DFT results

Task: estimate the r2SCAN+rVV10 result for CsBiCdBr6 (P312).
Answer: electron band mass 1.40 m₀